Task: estimate the r2SCAN result for LiBC2O4F2 (Cmcm).
Answer: size of the B NMR quadrupolar coupling CQ 0.475 MHz, B NQR frequency ν_NQR (highest line) 0.238 MHz, Vzz(C) 3.49 ×10²¹ V/m², η of the EFG at C 0.67, Vzz(F) 15.7 ×10²¹ V/m² and η of the EFG at F 0.01

Task: estimate the r2SCAN result for VNi6Ga (P4/mmm).
Answer: interband imaginary permittivity ε″ at 0.5 eV 33, interband imaginary permittivity ε″ at 0.75 eV 85, interband imaginary permittivity ε″ at 1 eV 62, interband imaginary permittivity ε″ at 1.25 eV 64, interband imaginary permittivity ε″ at 1.5 eV 73 and interband imaginary permittivity ε″ at 2 eV 35

Task: estimate the r2SCAN result for Chevrel-phase SmMo6Se8.
Answer: distance between the nearest molybdenum and selenium atoms 2.52 angstrom and distance between the nearest samarium and selenium atoms 2.86 angstrom

Q: What does r2SCAN+U give for Bi2MnSbO8 (Cmmm)?
A: The DOS(EF) is 0.19 per eV per atom.